{"formula": "Cd2 Mg1", "sg": "C2/m, No. 12", "xc": "DFT-PBEsol", "minimum distance from Cd to its nearest neighbors [angstrom]": 3.012, "maximum distance from Cd to its first-shell neighbors [angstrom]": 3.118}
{"formula": "Cd1 P1 Te3", "sg": "C2/m, No. 12", "xc": "PBE+D3(BJ)", "minimum distance from Cd to its nearest neighbors [angstrom]": 2.999, "maximum distance from Cd to its first-shell neighbors [angstrom]": 3.019}
{"formula": "Cd1 Mn1 Se2", "sg": "Cm, No. 8", "xc": "DFT-PBEsol", "minimum distance from Cd to its nearest neighbors [angstrom]": 2.614, "maximum distance from Cd to its first-shell neighbors [angstrom]": 2.638}
{"formula": "Cd3 Mg1 Te4", "sg": "Cm, No. 8", "xc": "DFT-PBEsol", "minimum distance from Cd to its nearest neighbors [angstrom]": 2.799, "maximum distance from Cd to its first-shell neighbors [angstrom]": 2.806}
{"formula": "Cd3 Mg1 O8 Sn2", "sg": "Pm, No. 6", "xc": "DFT-PBEsol", "minimum distance from Cd to its nearest neighbors [angstrom]": 2.221, "maximum distance from Cd to its first-shell neighbors [angstrom]": 2.516}
{"formula": "Cd1 Cu1 O4 Pb2", "sg": "P4/mmm, No. 123", "case": "at 6 GPa", "xc": "DFT-PBE", "remark": "doubtful", "minimum distance from Cd to its nearest neighbors [angstrom]": 1.969, "maximum distance from Cd to its first-shell neighbors [angstrom]": 1.969}
{"formula": "Cd1 Hg1 S2", "sg": "Cm, No. 8", "xc": "DFT-r2SCAN", "minimum distance from Cd to its nearest neighbors [angstrom]": 2.547, "maximum distance from Cd to its first-shell neighbors [angstrom]": 2.555}
{"formula": "Au10 Cd1 Sn1", "sg": "C2, No. 5", "xc": "DFT-PBEsol", "minimum distance from Cd to its nearest neighbors [angstrom]": 2.855, "maximum distance from Cd to its first-shell neighbors [angstrom]": 2.952}
{"formula": "Cd1 Mg5 Te6", "sg": "C2, No. 5", "xc": "DFT (LDA)", "minimum distance from Cd to its nearest neighbors [angstrom]": 2.791, "maximum distance from Cd to its first-shell neighbors [angstrom]": 2.801}
{"formula": "Cd1 Mn1 S2", "sg": "Cm, No. 8", "xc": "DFT-PBE", "minimum distance from Cd to its nearest neighbors [angstrom]": 2.537, "maximum distance from Cd to its first-shell neighbors [angstrom]": 2.569}
{"formula": "Cd6 S7 Zn1", "sg": "Cm, No. 8", "xc": "DFT-PBEsol", "minimum distance from Cd to its nearest neighbors [angstrom]": 2.514, "maximum distance from Cd to its first-shell neighbors [angstrom]": 2.533}
{"formula": "Be3 Cd1 O4", "sg": "Pm, No. 6", "xc": "DFT-PBEsol", "minimum distance from Cd to its nearest neighbors [angstrom]": 2.153, "maximum distance from Cd to its first-shell neighbors [angstrom]": 2.198}